Simulation summary

* 4H-SiC [P6<sub>3</sub>mc, no. 186], complex formed by gallium substituting for silicon and titanium substituting for silicon (Ga<sub>Si</sub>–Ti<sub>Si</sub>), 4H polytype, charge 0, spin 1/2, on the hexagonal site of Si and the quasi-cubic site of Si, about Cs symmetry, nucleus: Si with 4 C at 1.88 to 1.90 Å, 1.88 Å from the atom with the most spin, mean of 2 alike: DD-PBE0 on HSE06 geometries (remark: probably depends on the cell's size; rough, as it's sensitive to the k-mesh; the isotropic part lacks core polarization) Si-29 contact hyperfine constant 16.4 MHz, ²⁹Si dipolar hyperfine coupling T (A∥ = a<sub>iso</sub> + 2T) -2.63 MHz